Computed values

Task: estimate the r2SCAN result for rhombohedral Li2FeCuAs2 (R3m).
Answer: magnetic moment per atom 0.0 μ_B/atom

Task: estimate the r²SCAN+rVV10 result for Cu3Ga2P4 (P-42m).
Answer: magnetic moment per atom 0.0 μ_B/atom

Q: What does r2SCAN give for rhombohedral Y2Mn3Al (R-3m)?
A: The magnetic moment per atom is 0.0 μ_B/atom.

Task: estimate the r2SCAN result for tetragonal ScMn2Ga2 (I4/mmm).
Answer: magnetic moment per atom 0.0 μ_B/atom

Q: What does r2SCAN give for trigonal Pb2BiO6 (P-3)?
A: The magnetic moment per atom is 0.0 μ_B/atom.

Q: What does r2SCAN give for tetragonal SrCrSi (P4/nmm)?
A: The magnetic moment per atom is 0.0 μ_B/atom.

Q: What does r2SCAN give for tetragonal TiTaFe4SnGe (P4/mmm)?
A: The magnetic moment per atom is 0.0 μ_B/atom.

Q: What does r²SCAN+U+rVV10 give for hexagonal Bi3NiO6 (P6_3/mcm) (remark: the magnetic order is undecided)?
A: The magnetic moment per atom is 0.2 μ_B/atom.

Q: What does r²SCAN+U give for trigonal InTiO3 (P-31m)?
A: The magnetic moment per atom is 0.0 μ_B/atom.

Task: estimate the r2SCAN result for BaSnMoO6 (P-1).
Answer: magnetic moment per atom 0.0 μ_B/atom

Task: estimate the r2SCAN result for rhombohedral Y2ScFe6Os3B6 (R-3m).
Answer: magnetic moment per atom 0.0 μ_B/atom

Q: What does r2SCAN give for La2Ru2RhGe (C2/m) (remark: the magnetic order is undecided)?
A: The magnetic moment per atom is 0.0 μ_B/atom.

Task: estimate the r2SCAN result for rhombohedral Ag3ScGeO5 (R-3m).
Answer: magnetic moment per atom 0.0 μ_B/atom

Q: What does r2SCAN give for hexagonal cobalt disulfide (P6_3/mmc)?
A: The magnetic moment per atom is 0.3 μ_B/atom.
Experiment gives CoS2 (pyrite, Pa-3) a saturation moment per atom of 0.3 μB.

Task: estimate the r²SCAN+rVV10 result for MoAu3P2 (P21/m).
Answer: magnetic moment per atom 0.0 μ_B/atom

Q: What does r²SCAN+rVV10 give for triclinic AgGaSnO2 (P-1)?
A: The magnetic moment per atom is 0.0 μ_B/atom.

Q: What does r2SCAN give for hexagonal thorium monocarbide (P-62m)?
A: The magnetic moment per atom is 0.0 μ_B/atom.

Task: estimate the r2SCAN result for orthorhombic MgB2C2 (Pnnm).
Answer: magnetic moment per atom 0.0 μ_B/atom

Q: What does r²SCAN+U+rVV10 give for triclinic MnRhO2(SeO3) (P1) (remark: the magnetic order is undecided)?
A: The magnetic moment per atom is 0.1 μ_B/atom.

Task: estimate the r2SCAN result for orthorhombic Ga3AlO3 (Cmc2_1).
Answer: magnetic moment per atom 0.0 μ_B/atom

Q: What does r²SCAN+rVV10 give for ScTi4P5 (R-3m)?
A: The magnetic moment per atom is 0.0 μ_B/atom.

Task: estimate the r2SCAN result for orthorhombic Ta3C (Immm).
Answer: magnetic moment per atom 0.0 μ_B/atom

Task: estimate the r²SCAN+rVV10 result for monoclinic GeSb2S7 (P2_1).
Answer: magnetic moment per atom 0.0 μ_B/atom

Q: What does r2SCAN give for hexagonal Ru2AgGe (P6_3/mmc) (remark: the magnetic order is undecided)?
A: The magnetic moment per atom is 0.2 μ_B/atom.

Task: estimate the r2SCAN result for tetragonal MnFeAl (P4/mmm).
Answer: magnetic moment per atom 1.9 μ_B/atom

Task: estimate the r²SCAN+U result for orthorhombic LiZn2CoMn2O8 (P2_12_12_1).
Answer: magnetic moment per atom 0.0 μ_B/atom

Task: estimate the r2SCAN result for monoclinic GaMoO2 (P2_1/m).
Answer: magnetic moment per atom 0.0 μ_B/atom

Task: estimate the r2SCAN result for cubic cesium auride (P-43n).
Answer: magnetic moment per atom 0.0 μ_B/atom

Q: What does HSE06 give for rhombohedral Ba2V3(BF4)F18 (R3)?
A: The magnetic moment per atom is 0.0 μ_B/atom.

Task: estimate the r²SCAN+rVV10 result for triclinic YBiCoS5 (P-1).
Answer: magnetic moment per atom 0.0 μ_B/atom

Q: What does r²SCAN+rVV10 give for monoclinic LaYNi2Te5 (P2_1/m)?
A: The magnetic moment per atom is 0.0 μ_B/atom.

Task: estimate the r²SCAN+rVV10 result for monoclinic RhAs4 (P2_1/m).
Answer: magnetic moment per atom 0.0 μ_B/atom